DFT results

HSE06 run on HfZrO4 in No. 7, complex formed by La replacing Zr and W replacing Hf, polar orthorhombic phase, Hf and Zr in alternate (001) planes, charge 0, spin 1/2, about C1 symmetry, nucleus: W with 7 O at 1.85 to 2.28 Å, part of the defect and with the most spin (remark: transition-metal guests' couplings missed their lab check; much of the isotropic part may be the PAW potential's error; the PAW potential made test molecules' isotropic parts too large; the orbital term is left out, and may be large; the isotropic part lacks core polarization; in a test radical the isotropic part was over 25% off the all-electron value) finished: ¹⁸³W hyperfine tensor principal value of smallest magnitude = -141 MHz, ¹⁸³W hyperfine tensor principal value of intermediate magnitude = -147 MHz, largest-magnitude principal value of the ¹⁸³W hyperfine tensor = -250 MHz